formula	theory	remark	result
tetragonal CrO₂ (101)/rutile RuO₂ (101)	r²SCAN+rVV10	-	work of separation 3.46 J/m²; shortest distance across 1.93 Å; contact potential 0.479 eV
hexagonal Co (0001)/fcc Ni (111)	r²SCAN+rVV10	-	work of separation 5.05 J/m²; shortest distance across 2.46 Å; contact potential 0.140 eV
I-42d CuInSe2(110) on F-43m LiZnP(110)	r²SCAN+rVV10	-	work of separation 1.30 J/m²; shortest distance across 2.27 Å; interface dipole 0.785 eV
hexagonal Mg (0001)/cubic KTaO₃ (110)	r²SCAN+rVV10	this method failed a lab check: work of separation	work of separation 1.12 J/m²
P-6m2 WC(10-10) on Fm-3m NdSb(100)	r²SCAN+rVV10	-	work of separation 1.96 J/m²; shortest distance across 2.30 Å; contact potential 1.49 eV
P4/mmm BaNb7O9(001) on Fm-3m SrS(100)	r²SCAN+rVV10	this method failed a lab check: work of separation	work of separation 1.85 J/m²
TiO₂ (112) [I4₁/amd]/scheelite-type SrZnF₄ (001)	r²SCAN+rVV10	-	work of separation 1.51 J/m²; shortest distance across 1.96 Å; interface dipole 0.477 eV
orthorhombic CaCl₂ (100)/monoclinic BiSe₂ (101̄), lattice match 2	r²SCAN+rVV10	-	work of separation 0.497 J/m²; shortest distance across 2.82 Å; interface dipole 0.998 eV
hexagonal BeO (0001)A/perovskite LaRhO₃ (110)	r²SCAN+rVV10	-	work of separation 2.62 J/m²; shortest distance across 1.55 Å; interface dipole 0.484 eV
bcc W (100)/orthorhombic IrGe (101), lattice match 4	r²SCAN+rVV10	-	work of separation 4.75 J/m²; shortest distance across 2.49 Å; contact potential -0.608 eV
antifluorite Li₂O (111)/hexagonal BN (0001)	r²SCAN+rVV10	-	work of separation 0.309 J/m²; shortest distance across 2.70 Å; interface dipole 0.172 eV
hexagonal ScB₂ (0001)/C15 HfMo₂ (111)	r²SCAN+rVV10	-	work of separation 8.36 J/m²; shortest distance across 2.36 Å; contact potential 2.07 eV
Fm-3m NiSi2(110) on I-4 InPS4(100)	r²SCAN+rVV10	this method failed a lab check: work of separation	work of separation 0.642 J/m²
fergusonite NdNbO₄ (010)/cubic Si (110), lattice match 4	r²SCAN+rVV10	-	work of separation 1.24 J/m²; shortest distance across 1.68 Å; interface dipole -1.22 eV
tetragonal Ta₂B (101)/cubic Li₂Te (111)	r²SCAN+rVV10	this method failed a lab check: work of separation	work of separation 1.35 J/m²
A-type Nd₂O₃ (011̄1)/trigonal Pr₂O₃ (011̄1)	r²SCAN+rVV10	-	work of separation 2.19 J/m²; shortest distance across 2.31 Å; interface dipole 0.187 eV
P63mc BeO(10-10) on P63mc MgTe(10-10)	r²SCAN+rVV10	-	work of separation 0.656 J/m²; shortest distance across 2.05 Å; interface dipole -1.61 eV
hexagonal Ti (0001)/6H SiC (101̄0)	r²SCAN+rVV10	this method failed a lab check: work of separation	work of separation 5.22 J/m²
orthorhombic BaPd (010)/cubic ZrN (100)	r²SCAN+rVV10	-	work of separation 0.680 J/m²; shortest distance across 3.00 Å; contact potential 0.0791 eV
Mo(110) on Mo2C(101) (ζ-Fe2N structure)	r²SCAN+rVV10	-	work of separation 4.62 J/m²; work of adhesion (at most twice the metal's surface energy) 4.62 J/m²; contact angle 68.2 degrees; spacing 1.60 Å
hexagonal ZnO (101̄0)/monoclinic TaON (100)	r²SCAN+rVV10	-	work of separation 1.03 J/m²; shortest distance across 1.89 Å; interface dipole -0.455 eV
P63mc BeO(10-10) on P-3m1 TiS2(0001)	r²SCAN+rVV10	-	work of separation 0.349 J/m²; shortest distance across 2.87 Å; interface dipole -0.105 eV
Im-3m Ta(110) on Pnma PtGe(011)	r²SCAN+rVV10	-	work of separation 3.52 J/m²; shortest distance across 2.55 Å; contact potential 0.135 eV
trigonal MgI₂ (0001)/cubic InP (111)B	r²SCAN+rVV10	-	work of separation 0.253 J/m²; shortest distance across 3.50 Å; interface dipole -0.576 eV